tetragonal CoPt2Ni in P4/mmm / OFR2 / mean density of states in a window of roughly ±0.2 eV centred on EF 1.115 states/eV per atom / average vF 3.552 10⁵ m/s / spin polarization near EF -53.22 % / largest local spin magnetic moment μ_spin 1.945 μB
cubic W in Fd-3m, (001) in-plane biaxial strain of +2.25%, no out-of-plane cell relaxation / r²SCAN+rVV10 / mean density of states in a window of roughly ±0.2 eV centred on EF 1.405 states/eV per atom